Simulation summary

Bi₃Mg₄K₂Cs₂Sb [I4mm] was studied in PET-OMat-S (machine-learned potential), where its lowest q = 0 optical phonon frequency ν_opt (minus sign if imaginary) equals 47.51 cm^-1.
Within r²SCAN, foordite (Nb₂SnO₆) is found to have a lowest q = 0 optical phonon frequency ν_opt (minus sign if imaginary) of 49.15 cm^-1, a mean high-frequency relative permittivity of 6.224 and a long-wavelength refractive index n_∞ averaged over polarisation directions of 2.495.
Within AM05, Ag₂KSb [Fm3̄m] is found to have a lowest q = 0 optical phonon frequency ν_opt (minus sign if imaginary) of 45.27 cm^-1.
Li₄K₂AsSb [Pmm2] was studied in HSE, where its lowest q = 0 optical phonon frequency ν_opt (minus sign if imaginary) equals 64.35 cm^-1.
Within rVV10, In₂Pb₂STe₄ [R3m] is found to have a lowest q = 0 optical phonon frequency ν_opt (minus sign if imaginary) of 13.95 cm^-1.
Within GGA-PBEsol, Si4S7O [P1] is found to have a lowest q = 0 optical phonon frequency ν_opt (minus sign if imaginary) of 58.08 cm^-1.
NiCoTe₂O₂ [P4mm] ((001) in-plane biaxial strain of +2.4%, no out-of-plane cell relaxation) was studied in r²SCAN (remark: doubtful), where its lowest q = 0 optical phonon frequency ν_opt (minus sign if imaginary) equals -346.7 cm^-1.
CdHg₃Se₂Te₂ [R3m] was studied in GGA-PBEsol, where its lowest q = 0 optical phonon frequency ν_opt (minus sign if imaginary) equals 16.99 cm^-1.